substrate-free ZrO2 film with a thickness of 6 cation layers, cut parallel to the (100) plane of the polar Pca21 crystal, polar axis c, with 1 × (O replaced by 2 F) on each face per 26 Å² cell by HSE06 on r2SCAN+rVV10 geometries (remark: not checked against measurements; the bare film is only metastable) → E_sub per substitution of 2 F for one O on the pristine slab, using HF and producing H2O (negative when energetically favoured) -2.407 eV, ionisation potential shift relative to the clean slab (measured from the bulk valence band maximum, averaged over the two faces) 0.44 eV
substrate-free HfO2 film with a thickness of 3 cation layers, cut parallel to the (001) plane of the polar Pca21 crystal, polar axis c, with 1 × (F⁻ added on the positive face and O replaced by F on the negative face) per 26 Å² cell by PBEsol on r2SCAN+rVV10 geometries (remark: not checked against measurements; the bare film is only metastable) → energy change relative to the clean slab per surface charge pair added, with HF uptake and H2O release (negative if favourable) -3.954 eV
substrate-free Hf0.5Zr0.5O2 film with a thickness of 6 cation layers, cut parallel to the (011) plane of the polar Pca21 crystal, polar axis c, Hf and Zr in alternate planes, 1×2 cell, with 1 × (O²⁻ added on the positive face and O²⁻ taken off on the negative face) per 75 Å² cell by one-shot HSE06 on r2SCAN+rVV10 orbitals and geometries (remark: not checked against measurements; the bare film is only metastable) → formation energy per surface charge pair, referenced to the bare film (negative values are favorable) -2.082 eV, ionisation potential shift relative to the clean slab (measured from the bulk valence band maximum, averaged over the two faces) -0.61 eV